Computed values

When the reaction O-H* + ZrI4 → O-ZrI3* + HI (first ligand exchange) on hydroxylated monoclinic HfO2(-111) surface bearing 2.3 terminal OH and 2.3 bridging OH per nm² (1.31 nm² supercell) is calculated with RPBE//r2SCAN+rVV10 (remark: r2SCAN+rVV10 missed its lab check on barriers; other bonds change too), the forward barrier relative to the initial state of the path is 0.81 eV, the ΔETS (vs. separated reactants) is 0.67 eV, the reverse activation barrier from an intermediate is 0.94 eV and the largest energy rise from any state to any later state along the reaction coordinate, including product desorption is 0.81 eV.

When O adatom on the Ir(211) surface with an initial CO areal density of 9.1 nm⁻² (surface cell area 1.09 nm²) is calculated with optB88-vdW//rev-vdW-DF2 (remark: the same calculation in rev-vdW-DF2 missed its lab check on clean surfaces), the ΔE_form (ref. H2O(g) and H2(g)) is 0.97 eV and the change in adsorption energy relative to the clean surface (positive = weaker binding) is 1.22 eV.

We ran HSE06 hybrid DFT on missing O atom with N added, near the boundary of amorphous ZrO2 on amorphous Al2O3 (0.1 Å deep in a-Al2O3, measured from interface 1) (remark: one site in one model; the defect moves or rebonds away from this site; an unsure charge correction; its depth differs with its charge; this method missed its lab check) and found that its trap energy ET − EV for the +5/+1 transition, with respect to the a-ZrO2 valence band is 1.90 eV.

When N on Si's site with added H near the interface of SiO2 on Si(001) (model 3) (0.8 Å into the amorphous SiO2 from interface 1) is calculated with HSE06 hybrid DFT (remark: one site in one model), the M_tot (spin) for charge state -1 is 1 Bohr magnetons and the Hirshfeld spin population of the most spin-polarized atom, Si, charge state -1 is 0.21 Bohr magnetons.

We ran HSE06 ΔSCF on r2SCAN+rVV10 geometries on a surface Ti atom (bonded to 4 O, and to O of the adsorbate; 1.4 Å below the adsorbate-free surface's top heavy atom) beside adsorbed atomic O on hydroxylated anatase TiO2(001), with 4.7 terminal OH per nm² (coverage 0.78 per nm²) (remark: the real surface's full reconstruction is left out; a bond of the surface opens; less sure for a transition metal in a compound) and found that its Ti 2p3/2 binding energy shift relative to the substrate peak is -0.52 eV.

When a Ga atom (bonded to 4 O; 3.41 Å from the defect) at an O vacancy holding two H (charge 0; as two H on metals; the missing O was bonded to 3 In and 1 Zn; nearest metals Zn at 2.3 Å, In at 2.3 Å, In at 2.4 Å, In at 2.5 Å and In at 3.0 Å) in In-Ga-Zn oxide (amorphous, 1:3:6 metal atomic ratio) is calculated with r2SCAN meta-GGA (remark: not checked against measurements; a learned potential made the glass; with the core hole its sign may differ), the Ga 1s binding energy shift in the initial-state approximation, relative to the Ga mean in the pristine film is 0.16 eV and the initial-state Ga 1s core-level binding energy shift relative to the same atom in the defect-free structure is 0.00 eV.

We ran ωB97X-D3(BJ) on the protonolysis reaction PtCl2(CO)2 + CH3C(O)OH → Pt(CH3C(O)O)Cl(CO)2 + HCl in the gas phase (remark: a species has a lower, rearranged form) and found that its ΔS_rxn at 298 K and 1 bar is -21.5 J/(mol K) and its ZPE contribution to the enthalpy of reaction is -13.1 kJ mol⁻¹.

We ran optB88-vdW//rev-vdW-DF2 on the dissociation of adsorbed SiBr3N(CH3)2 into adsorbed N(CH3)2 and SiBr3 on the Si-terminated Mo5Si3(110) surface (remark: the same calculation in rev-vdW-DF2 missed its lab check; only an estimate, as no saddle converged; further bonds break past the saddle; the top lies below the separated reactants or products) and found that its reaction barrier measured from the adsorbed reactant is -0.01 eV and its energy of the activated complex relative to the reactant in the gas phase is -0.83 eV.

When the gas-phase addition OsO4 + GeH4 → OsO2(GeH3O)(OH) is calculated with ωB97X-D3(BJ), the Hirshfeld charge of the osmium atom in the product is 0.74 e and the Hirshfeld charge of the germanium atom in the product is 0.38 e.

We ran r2SCAN molecular dynamics on the recoil ejection of SiI from the surface of H-terminated Si(111) (initially one H per surface Si) with 5.2 H atoms per nm² replaced by I (center-of-mass impulse on SiI along the outward normal, with its Si atom 2.45 Å below the highest atom and 3 Si-Si bonds to the substrate, cell area 1.15 nm², T = 0 K) (remark: this method missed its lab check on differences between elements' cohesive energies; a weaker kick already tears the group apart; the threshold for a recoil of one of its atoms alone could be quite different) and found that its threshold recoil energy (at which the Si leaves as Si) is 28.4 eV.

We ran DFT (PBEsol) on a substitutional nickel impurity at the Σ5 (310)[001] symmetric tilt grain boundary in face-centered cubic copper (0 K tensile test normal to the grain boundary with no lateral cell relaxation, one Ni atom for every 0.20 nm² of boundary, 40-site bicrystal model measuring 3.6 Å in its narrowest direction with a boundary every 12 Å) (remark: not checked against measurements; the boundary hardly binds this guest, so it's unlikely to reach this coverage; usually a few % past an instability) and found that its theoretical tensile strength from the maximum of the normal stress–strain curve is 18.6 GPa.

We ran harmonic transition-state theory on rev-vdW-DF2 on the reaction HF* → F* + H* on Si-terminated MnP-type RhSi(011) (axes b < a < c) precovered with 10.1 F per nm² (surface cell area 1.58 nm²) (remark: this method missed its lab check on clean surfaces' barriers; the layer has a lower arrangement that the search missed; the surface itself rearranges; counts from the reactant's rearranged layer; the top may be too high, as its layer is in a higher form than the reactant's; may include a further rebuilding of the surface; any barrier to entering the layer is left out) and found that its log10 of the reactive sticking coefficient at 300 °C, neglecting site blocking by the layer is -2.8.

We ran ωB97M-V//ωB97X-D3(BJ) (ωB97X-V for some structures) on the gas-phase reaction MoO2(acac)2 + cyclo[NHSiH2NHSiH2] → MoO(cyclo[NSiH2NHSiH2])(acac)2(OH) (second reactant: a molecular model of a silazane ring of two Si; surface modeled: silicon nitride; acac: acetylacetonate) (remark: not checked against measurements; a structure keeps a stray imaginary mode) and found that its enthalpy of reaction at 298 K is 21.1 kJ mol⁻¹, its reaction Gibbs energy ΔrG at 100 °C and 1 bar is 88.1 kJ mol⁻¹, its reaction Gibbs energy ΔrG at 200 °C and 1 bar is 107.0 kJ mol⁻¹, its reaction Gibbs energy ΔrG at 300 °C and 1 bar is 125.8 kJ mol⁻¹ and its reaction Gibbs energy ΔrG at 400 °C and 1 bar is 144.7 kJ mol⁻¹.

When Ba-Ta co-doped m-HfO2 (P21/c), 6.25 cat% Ba and 12.5 cat% Ta (0 GPa, Hf26Ta4Ba2O64 quasirandom supercell, single configuration) is calculated with r2SCAN+rVV10, the β is 98.3 degrees and the V per cation is 35.55 Å3.

We ran r2SCAN+rVV10 on a C atom (in C2H6O3P; bonded to 3 H and O; one of 2 alike) of the adsorbed product of the step O-H* + PO(OMe)3 → O-PO(OMe)2* + MeOH on silanol-terminated SiO2 (α-cristobalite, (101) face) with 4.9 single ≡Si–OH sites per nm² (areal coverage of 0.61 per square nanometer) (remark: the product may have lower forms) and found that its bonded C–H distance is 1.09 Å, its bonded C–O distance is 1.45 Å and its height relative to the topmost heavy atom of the surface before adsorption is 2.2 Å.

We ran r2SCAN on r2SCAN+rVV10 geometries on a Cl atom (in AlCl2; bonded to Al) of the adsorbed product of the step AlCl3 → AlCl2* + Cl* on bare Ta(110) slab (areal coverage of 0.81 per square nanometer) (remark: the product may have lower forms; a charge-transfer final state, so the main line may lie higher) and found that its Cl Bader charge (core-hole state, incl. hole charge) is -0.06 e and its increase in the adsorbate's Bader electron population with the core hole (an overestimate of the charge transfer) is 0.76.

When ZrCl4 adsorbed on a fluorinated α-Al2O3(0001) surface bearing 5.1 terminal F/nm² and 5.1 bridging F/nm² (molecularly adsorbed at 0.73 per nm²) is calculated with r2SCAN+rVV10, the shortest Cl_ads–Al_surf bond distance is 2.22 Å, the shortest Zr_ads–F_surf bond distance is 2.15 Å and the largest Δd(Zr-Cl) on adsorption is 0.357 Å.

We ran rev-vdW-DF2 on the reaction Si2Cl6* → SiCl2SiCl3* + Cl* on Co/Si-terminated CoSi(100) precovered with 1.3 iPr-amd per nm² (1.56 nm² cell, iPr-amd: N,N'-diisopropylacetamidinate) (remark: this method missed its lab check on clean surfaces' barriers) and found that its reaction barrier measured from the adsorbed reactant is 0.08 eV and its energy of the activated complex relative to the reactant in the gas phase is -1.27 eV.

When Ta on Zr's site next to interstitial O in monoclinic ZrO2 (P21/c) (charge -1, atom: O with 1 Ta at 2.02 Å, 2 Zr at 2.16 to 2.25 Å and 5 O at 2.31 to 2.60 Å, part of the defect) is calculated with PBEsol ΔSCF on r2SCAN geometries (remark: such values missed their lab check), the ΔEB(O 1s) relative to the perfect-crystal O site average is -0.79 eV.

We ran r2SCAN+rVV10 on the reaction Hf-O + HBr → Hf-Br + H-O of one molecule with one Hf-O bond in a-HfSiO4 (attack at the Hf of one HfO6 unit, on a typical 2.11 Å bond whose leaving O is linked to 1 Si and 2 Hf at 92° and 135° to it) (remark: a learned potential made the glass; the attacked bond doesn't fully break) and found that its ZPE(TS) − ZPE(free gas) − ZPE(empty glass) is 0.05 eV.

We ran rev-vdW-DF2 on the reaction NiCp2(g) → Ni(s) + 5/3 C6H6(g) (remark: this method missed its lab check, putting depositions too far uphill) and found that its electronic reaction energy ΔEr is -2.31 eV, its reaction free energy ΔG(T = 200 °C, pi = 1 bar for each gas) is -2.57 eV, its reaction free energy ΔG(T = 300 °C, pi = 1 bar for each gas) is -2.63 eV and its reaction free energy ΔG(T = 400 °C, pi = 1 bar for each gas) is -2.69 eV.

We ran rev-vdW-DF2 on an ordered monolayer of the thiol C7H8S (R-SH → RS* + H*, R = benzyl, H* on a surface anion) on bare wurtzite ZnO(10-10) (2.98 molecules per nm², 1 per cell) (remark: this kind of calculation missed its lab check) and found that its monolayer thickness d between the uppermost atoms of the uncoated substrate and of the molecules, neglecting H is 5.6 Å.

We ran r2SCAN ΔSCF on an In atom (with a share of the trapped electrons; neighbours O at 2.09, 2.11 and 2.25 Å; nearest metal In at 2.89 Å; 1.64 Å from the defect) at an O vacancy (charge 0; the missing O was bonded to 3 In; nearest metals In at 1.6 Å, In at 1.9 Å, In at 2.3 Å, In at 3.3 Å and In at 3.5 Å) in amorphous oxide of In and Ga in the atomic ratio 2:1 (remark: not checked against measurements; a learned potential made the glass) and found that its In 3d core-level shift (CLS) from the mean In binding energy in the pristine film is -0.40 eV.

We ran r2SCAN+rVV10 on wurtzite ZnO with Ca on 25% of the cation sites ((0001) film at -2% biaxial strain, one quasi-random Zn36Ca12O48 cell) and found that its average Bader charge of Zn is 1.27 e, its average Bader charge of Ca is 1.53 e and its average Bader charge of O is -1.33 e.

We ran LAK on r2SCAN geometries on an O atom (bonded to 2 In and 1 Ga at 1.83 to 2.22 Å) in amorphous In-Ga oxide (In:Ga = 1:1) (defect-free, quenched sample 5) (remark: such values missed their lab check; a learned potential made the glass) and found that its electric quadrupole coupling constant C_Q of the O-17 nucleus is 5.08 MHz.

When the reaction H2* → 2 H* on Ru/Si-terminated CsCl-type RuSi(110) precovered with 8.2 Cl per nm² (surface cell area 0.97 nm²) is calculated with optB88-vdW//rev-vdW-DF2 (remark: the same calculation in rev-vdW-DF2 missed its lab check on clean surfaces' barriers; the layer rearranges into a higher form than its reference, and a lower one may exist; the layer has a lower arrangement that the search missed; the surface itself rearranges; the search may have missed a lower arrangement of the layer), the reaction barrier measured from the adsorbed reactant is 0.89 eV.

We ran r2SCAN meta-GGA on a nearest-neighbor B_{C}–Cl_{C} pair in 4H-carborundum (4H polytype, charge 0, on the C site with 4 Si at 1.88 to 1.90 Å and the C site with 4 Si at 1.89 Å, atom: Cl with 4 Si at 2.22 to 2.60 Å, part of the defect) and found that its Cl Bader charge q (ground state) is -0.91 e.

We ran r2SCAN meta-GGA on Mo diffusion along the (11-23)[1-100] symmetric tilt grain boundary in hcp Ru (remark: this method missed its lab check; may depend on the cell's width) and found that its change in diffusion activation energy from bulk to boundary (direction of lowest activation energy) is -2.57 eV and its activation enthalpy of s·δ·Dgb relative to volume diffusion, lowest-energy direction is -2.91 eV.

We ran r2SCAN meta-GGA on an O atom (bonded to 3 In; 2.64 Å from the defect) at interstitial H (charge -1; as H on metal; nearest metals Zn at 1.7 Å, In at 1.8 Å, Zn at 2.8 Å, Ga at 3.1 Å and In at 3.2 Å) in amorphous In-Ga-Zn oxide (In:Ga:Zn = 3:1:1) (remark: such values missed their lab check; a learned potential made the glass; usually not the lowest form at this charge) and found that its electric quadrupole coupling constant C_Q of the O-17 nucleus is 5.65 MHz and its electric-field-gradient (EFG) asymmetry η is 0.71.

We ran r2SCAN meta-GGA on an O atom (bonded to 4 In; 3.42 Å from the defect) at an O vacancy with one H 3.5 Å away (charge -1; as H on metal; the missing O was bonded to 2 In and 1 Ga; the metals nearest to the vacant site are In at 1.7 Å, In at 1.8 Å, In at 2.1 Å, In at 3.0 Å and In at 3.6 Å) in amorphous In-Ga-Zn oxide (In:Ga:Zn = 4:1:1) (remark: not checked against measurements; a learned potential made the glass; it may ionize in a larger cell; metals trap two of the electrons, and in HSE06 such forms are almost never as stable as charge +1; without the cell's charged background, about 0.2 eV higher per unit of positive charge; with the core hole its sign may differ) and found that its O 1s binding energy shift in the initial-state approximation, relative to the O mean in the pristine film is 0.23 eV and its initial-state O 1s core-level binding energy shift relative to the same atom in the defect-free structure is -0.21 eV.

When the gas-phase reaction Ti(OMe)4 → Ti(OMe)3 + OMe is calculated with PBE0-D3(BJ) (remark: not checked against measurements), the entropy of reaction at 298 K and 1 bar is 180 J/(mol K).

We ran transition-state theory with Eckart tunneling on PW6B95-D3(BJ)//ωB97X-D3(BJ) on the gas-phase protolysis WO2(OH)Cl + H2O → WO2(OH)2 + HCl (remark: the same calculation in ωB97M-V missed its lab check on rates) and found that its log₁₀[k∞(100 °C)/(cm³ molec⁻¹ s⁻¹)] is -20.0, its log₁₀[k∞(200 °C)/(cm³ molec⁻¹ s⁻¹)] is -18.7, its log₁₀[k∞(300 °C)/(cm³ molec⁻¹ s⁻¹)] is -17.8 and its log₁₀[k∞(400 °C)/(cm³ molec⁻¹ s⁻¹)] is -17.1.